According to GGA-PBE, Co2IrSi6 (space group No. 139) (on the lattice of Co2NiSi6) has a mean nearest-neighbour (NN) spacing of 2.294 Å and an average nearest-neighbor distance at the 8-coordinate Ir site of 2.421 Å.
According to GGA-PBEsol, N3Nb2Ta (space group No. 38) (+4.5% uniaxial strain along [010], other dimensions held) has a mean nearest-neighbour (NN) spacing of 2.222 Å, a min. N–1NN distance of 2.204 Å and a distance from N to its farthest first-shell neighbor of 2.265 Å.